DFT-HSE06 predicts that neutral V_Sb (next to 2 Au and 8 Ti) in monoclinic Ti10AuSb5 (C2, no. 5) (supercell size: 32 atoms, reference: pure elements) (remark: doubtful: it includes the strain energy of another functional's geometry) has a formation enthalpy of 3.51 eV. DFT-PBEsol predicts that orthorhombic ordered InP0.2As0.8 (Imm2, no. 44) has a formation energy of -0.21 eV/atom. MACE-MPA-0 (machine-learned potential) gives MnInSn (P4/mbm) a formation energy of 0.03 eV/atom. PET-OMat-S (machine-learned potential) predicts that tetragonal ordered CoGe0.2Si0.8 (P4/m, no. 83) has an atomic volume of 11.2 Å^3/atom. vdW-DF3-opt2 predicts that the (1 1 0) surface plane of orthorhombic SnGe2 (Imma, no. 74) (H-terminated 9.9 Å slab) has a theoretical minimum direct band gap of 0.867 eV. optB88-vdW predicts that the (110) surface of V3AsN (Cmcm) (5.9 Å film) has an E_vac − E_F of 3.93 eV. r2SCAN+D3(BJ)-ATM gives P substituting for Te in Li8N2Te (I41md) (1 in 4) a substitutional energy of 2.15 eV. DFT-HSE06 gives a neutral Sc vacancy (5-fold site) in Sc8As3PTe3 (R-3m) (30-atom cell, from the pure elements) (remark: doubtful: it includes the strain energy of another functional's geometry) a formation enthalpy of 2.10 eV. PET-OMat-S (machine-learned potential) predicts that Ti_Sc in cubic LaScAl2 (Fm-3m, no. 225) (1 of 8 replaced) has a substitutional energy of 0.87 eV. PBE0-1/3 predicts that neutral V_Al in orthorhombic Al2BiSbO8 (Cmmm, no. 65) (supercell of 24 atoms) has a total spin magnetic moment of the cell of 3 μ_B and a highest spin magnetic moment among all atomic sites of 0.723 μ_B. rev-vdW-DF2 predicts that ZrSn3TeS7 (Pm) has a DOS within ~0.4 eV of E_F of 0.135 states/eV per atom and an alloy formation enthalpy from the P2/m parent compounds ZrSn3S8 and ZrSn3Te8 of 3.945 meV atom⁻¹. rSCAN predicts that orthorhombic Pd3Cu5 (Cmmm, no. 65) (remark: doubtful: it includes the strain energy of another functional's geometry) has a formation energy of -0.11 eV/atom. DFT-HSE06 predicts that NaFeO6I (P312) has a harmonic mean of the directional hole effective masses of 2.311 m_e and a highest spin magnetic moment among all atomic sites of 1.953 μ_B. PBEsol+DMFT gives a thin film exposing the (110) face of Rb2MnCu2Te4 (film thickness ~8 Å, plane indexed on the ordered lattice, Se replacing the outermost Te atoms) a highest long-lived on-site d-electron moment in the paramagnetic (PM) phase of 3.759 μ_B and a maximum instantaneous local moment of a d shell of 3.937 μ_B. DFT-HSE06 predicts that the (0 1 0) surface plane of monoclinic YBiO4 (C2/c, no. 15) (11.0 Å slab) has a nearest-neighbor distance averaged over all atoms of 2.041 Å, a film thickness (nucleus to nucleus) of 10.40 Å and a separation of the closest pair of atoms of 1.982 Å. r2SCAN+D3(BJ)-ATM predicts that I_Br in a sheet of C3NH5Br (1 of 4 replaced) (remark: doubtful: the cell isn't fully relaxed) has an ionisation energy of 6.80 eV.